First-principles data

1. Al2Hf4CN [P-3m1, #164]: r²SCAN Hf 5d orbital occupancy per atom 2.9, barycentre of the filled part of the Hf 5d band referenced to the Fermi energy -2.79 eV, Al 3p orbital occupancy per atom 2.2, barycentre of the filled part of the Al 3p band referenced to the Fermi energy -2.53 eV, C 2p orbital occupancy per atom 3.3, barycentre of the filled part of the C 2p band referenced to the Fermi energy -3.42 eV
2. Mg2Zr [Cmcm]: r²SCAN ε_2^inter(0.5 eV) 96, ε_2^inter(0.75 eV) 72, ε_2^inter(1 eV) 50, ε_2^inter(1.25 eV) 37, ε_2^inter(1.5 eV) 27, ε_2^inter(2 eV) 20